{"compound": "ScInB", "space_group": "P-3m1, No. 164", "method": "r2SCAN+rVV10", "net spin moment [μB/atom]": 0.1}
{"compound": "Pd2Pt3Hg2Bi4", "space_group": "R-3m, No. 166", "method": "r2SCAN", "net spin moment [μB/atom]": 0.0}
{"compound": "CaCu3O4", "space_group": "Pm-3n, No. 223", "method": "r2SCAN+U+rVV10", "net spin moment [μB/atom]": 0.0}
{"compound": "Ni10Pd5In5N3", "space_group": "P4/mmm, No. 123", "method": "r2SCAN", "net spin moment [μB/atom]": 0.0}
{"compound": "CsPd2Ti4Te8", "space_group": "R-3m, No. 166", "method": "r2SCAN+rVV10", "net spin moment [μB/atom]": 0.0}
{"compound": "Ge3Se5F2", "space_group": "I-4, No. 82", "method": "HSE06+D3", "net spin moment [μB/atom]": 0.0}
{"compound": "YCoAl2", "space_group": "Cmcm, No. 63", "method": "r2SCAN", "net spin moment [μB/atom]": 0.0}
{"compound": "La3Th2Ti2N8", "space_group": "I4mm", "method": "r2SCAN", "net spin moment [μB/atom]": 0.0}
{"compound": "Ti3AlH", "space_group": "Pm-3m, No. 221", "method": "r2SCAN", "net spin moment [μB/atom]": 0.0}
{"compound": "CaNi2Rh3", "space_group": "P6/mmm, No. 191", "method": "r2SCAN", "net spin moment [μB/atom]": 0.0}
{"compound": "Ta3VN4", "space_group": "P-6m2, No. 187", "method": "r2SCAN", "net spin moment [μB/atom]": 0.0}
{"compound": "Ba3ScTi2O9", "space_group": "Cmcm, No. 63", "method": "r2SCAN", "net spin moment [μB/atom]": 0.0}
{"compound": "W2OsGa", "space_group": "P4/nmm, No. 129", "method": "r2SCAN", "net spin moment [μB/atom]": 0.0}
{"compound": "TaNb2B4", "space_group": "Immm, No. 71", "method": "r2SCAN", "net spin moment [μB/atom]": 0.0}
{"compound": "RbVMoO6", "space_group": "Pnma", "method": "r2SCAN", "net spin moment [μB/atom]": 0.0}
{"compound": "KTl5In6Se12", "space_group": "P4/nbm, No. 125", "method": "r2SCAN+rVV10", "net spin moment [μB/atom]": 0.0}